Computed values

Calculations on Tl3OBr (space group P6_3/mmc) with r2SCAN+rVV10 shifted to the HSE06 gap yield a calculated blueshift of the absorption onset from the bandgap of 0.01 eV, a threshold energy for direct absorption of 10 per micrometer of 2.52 eV, an absorption coefficient at 589 nm from direct transitions of 4.4 per μm and a theoretical maximum power conversion efficiency of a 0.5 μm thick solar cell from direct absorption of 25.4 %.

With r2SCAN shifted to the HSE06 gap + spin-orbit coupling, we obtain for WMoTe2Se2 (space group P3m1) a calculated blueshift of the absorption onset from the bandgap of 0.54 eV, a threshold energy for direct absorption of 10 per micrometer of 1.84 eV, an absorption coefficient at 589 nm from direct transitions of 20 per μm and a theoretical maximum power conversion efficiency of a 0.5 μm thick solar cell from direct absorption of 18.2 %.

With r2SCAN+rVV10 shifted to the HSE06 gap, we obtain for K7O2Cl3 (space group I4/mmm) a calculated blueshift of the absorption onset from the bandgap of 0.14 eV, a threshold energy for direct absorption of 10 per micrometer of 6.22 eV, an absorption coefficient at 589 nm from direct transitions of 0.00 per μm and a theoretical maximum power conversion efficiency of a 0.5 μm thick solar cell from direct absorption of 13.5 %.

Calculations on RbK2MnS4 (space group I-42m) with r2SCAN+rVV10 shifted to the HSE06 gap yield a calculated blueshift of the absorption onset from the bandgap of 0.13 eV, a threshold energy for direct absorption of 10 per micrometer of 2.15 eV, an absorption coefficient at 589 nm from direct transitions of 4.2 per μm and a theoretical maximum power conversion efficiency of a 0.5 μm thick solar cell from direct absorption of 19.7 %.